{"formula": "reaction of [NbO(OH)3(H2O)2] with C10H16N2O8 in water to give [NbO(C10H13N2O8)(H2O)] and 4 H2O", "case": "ligand, in any protonation state: ethylenediaminetetraacetate", "xc": "r2SCAN-D4/SMD//B3LYP-D4 with no outer waters", "remark": "not checked against measurements, and ωB97M-V/SMD's mean absolute error on binding constants is 9.3 log units", "log K at 25 °C": 13.0}
{"formula": "single W adatom on the Al_0.75Cu_0.25 top layer of Al(111)", "xc": "RPBE", "remark": "not checked against measurements; the adatom is metastable, as it's lower once it enters or rearranges the surface; it may sink or react before it hops; the added element's arrangement is assumed", "Ea (exchange mechanism, adatom with surface atom) [eV]": 0.201}